NaLaTe2 in R-3m, no. 166 by HSE → calculated smallest direct band-gap energy Eg,dir 2.85 eV
hafnium(IV) sulfide in P63mc, no. 186 by r²SCAN → ion-clamped dielectric constant (r²SCAN) 7.31 [lab value: HfS2 (CdI2 type, P-3m1): electronic permittivity = 6.2 (in the basal plane, 298 K, infrared reflectance)]
NbSn13 in P4/m by GGA-PBEsol → E_form 0.01 eV atom⁻¹
Na2Y2Sb2O in I4/mmm by r²SCAN+rVV10 → K0 63 GPa